Simulation summary

gas-phase dissociative electron attachment e⁻ + Rh(hfac)(C2H4)2 → Rh(C2H4)2 + hfac⁻, hfac: hexafluoroacetylacetonato by ωB97M-V//ωB97X-D3(BJ) (remark: not checked against measurements) → thermochemical reaction threshold ΔE(0 K) 0.00 eV
gas-phase ion-pair formation e⁻ + Li(dmae) → Li⁺ + dmae⁻ + e⁻, dmae: 2-dimethylaminoethoxo by CCSD(T)//ωB97X-D3(BJ) (remark: not checked against measurements) → thermochemical reaction threshold ΔE(0 K) 7.93 eV
gas-phase ion-pair formation e⁻ + nBu → C2H5⁻ + C2H4⁺ + e⁻, parent molecule: butyl radical by PBE0-D3(BJ)//ωB97X-D3(BJ) (remark: not checked against measurements) → thermochemical reaction threshold ΔE(0 K) 11.68 eV
the gas-phase dissociative ionization e⁻ + SO2Br2 → SOBr2⁺ + O + 2 e⁻ by B2GP-PLYP-D3(BJ)//ωB97X-D3(BJ) (remark: not checked against measurements) → thermochemical reaction threshold ΔE(0 K) 14.13 eV
gas-phase dissociative ionization e⁻ + AsEt2 → AsEt + C2H5⁺ + 2 e⁻ by B2GP-PLYP-D3(BJ)//ωB97X-D3(BJ) (remark: not checked against measurements) → thermochemical reaction threshold ΔE(0 K) 10.46 eV
IrH⁻ formation through loss of neutral CO in DEA to gaseous IrH(CO) by B2GP-PLYP-D3(BJ)//ωB97X-D3(BJ) (remark: not checked against measurements; spin-contaminated) → thermochemical reaction threshold ΔE(0 K) 1.50 eV
gas-phase dissociative ionization e⁻ + InCl(NMe3) → In(NMe3)⁺ + Cl + 2 e⁻ by B2GP-PLYP-D3(BJ)//ωB97X-D3(BJ) (remark: not checked against measurements) → thermochemical reaction threshold ΔE(0 K) 9.24 eV
the gas-phase dissociative ionization e⁻ + MoS3 → MoS2⁺ + S + 2 e⁻ by r2SCAN-D4//ωB97X-D3(BJ) (remark: not checked against measurements; the double hybrid and the other functionals disagree) → thermochemical reaction threshold ΔE(0 K) 12.49 eV
dissociative electron attachment to gas-phase AlCl3(NH3) giving AlCl2(NH3)⁻ (a weakly bound complex of fragments) + Cl by CCSD(T)//ωB97X-D3(BJ) (remark: not checked against measurements) → thermochemical reaction threshold ΔE(0 K) 3.96 eV
ion-pair production in the gas phase (e + PbBr3 → PbBr2⁺ + Br⁻ + e) by ωB97M-V//ωB97X-D3(BJ) (remark: not checked against measurements) → thermochemical reaction threshold ΔE(0 K) 6.87 eV
gas-phase ion-pair formation e⁻ + Pd(allyl)H → Pd(allyl)⁺ + H⁻ + e⁻ by ωB97M-V//ωB97X-D3(BJ) (remark: not checked against measurements) → thermochemical reaction threshold ΔE(0 K) 8.24 eV
gas-phase dissociative electron attachment e⁻ + GaMeBr → GaBr⁻ + CH3 by PBE0-D3(BJ)//ωB97X-D3(BJ) (remark: not checked against measurements) → thermochemical reaction threshold ΔE(0 K) 0.54 eV
ion-pair production in the gas phase (e + SiFClI → SiFCl⁺ + I⁻ + e) by PBE0-D3(BJ)//ωB97X-D3(BJ) (remark: not checked against measurements) → thermochemical reaction threshold ΔE(0 K) 8.51 eV
electron-attachment-induced cleavage of vapor-phase GeH(OH) into neutral Ge(OH) and the atomic hydrogen anion by ωB97M-V//ωB97X-D3(BJ) (remark: not checked against measurements) → thermochemical reaction threshold ΔE(0 K) 2.08 eV
the gas-phase dissociative ionization e⁻ + iPrNH2 → (CH3)2CNH2⁺ + H + 2 e⁻, parent molecule: isopropylamine by r2SCAN-D4//ωB97X-D3(BJ) → thermochemical reaction threshold ΔE(0 K) 8.93 eV
gas-phase dissociative electron attachment e⁻ + ZnMe2(NMe3) → ZnMe(NMe3) + CH3⁻ by PBE0-D3(BJ)//ωB97X-D3(BJ) (remark: not checked against measurements) → thermochemical reaction threshold ΔE(0 K) 3.13 eV